Calculated properties

1. CdPd<sub>5</sub>P in P4/mmm, No. 123: DFT-r2SCAN transport spin polarization (negative if minority spins dominate) 0.00 %, minimum plasma frequency over all directions 4.42 eV, largest principal value of the plasma frequency tensor 4.78 eV, ρλ 16.0 10⁻¹⁶ Ω m², resistivity times electron mean free path along the axis where the product is smallest 13.1 10⁻¹⁶ Ω m², worst-axis ρλ product 17.9 10⁻¹⁶ Ω m²
2. MnP-type ruthenium monophosphide: DFT-r2SCAN transport spin polarization (negative if minority spins dominate) 0.00 %, minimum plasma frequency over all directions 1.58 eV, largest principal value of the plasma frequency tensor 2.39 eV, ρλ 47.3 10⁻¹⁶ Ω m², resistivity times electron mean free path along the axis where the product is smallest 38.3 10⁻¹⁶ Ω m², worst-axis ρλ product 54.8 10⁻¹⁶ Ω m²
3. WC-type ZrSe: DFT-r2SCAN transport spin polarization (negative if minority spins dominate) 0.00 %, minimum plasma frequency over all directions 0.99 eV, largest principal value of the plasma frequency tensor 1.18 eV, ρλ 173.5 10⁻¹⁶ Ω m², resistivity times electron mean free path along the axis where the product is smallest 156.1 10⁻¹⁶ Ω m², worst-axis ρλ product 183.8 10⁻¹⁶ Ω m²
4. Hf3Te in Pm-3m: DFT-r2SCAN transport spin polarization (negative if minority spins dominate) 0.00 %, minimum plasma frequency over all directions 4.66 eV, largest principal value of the plasma frequency tensor 4.66 eV, ρλ 11.2 10⁻¹⁶ Ω m², resistivity times electron mean free path along the axis where the product is smallest 11.2 10⁻¹⁶ Ω m², worst-axis ρλ product 11.2 10⁻¹⁶ Ω m²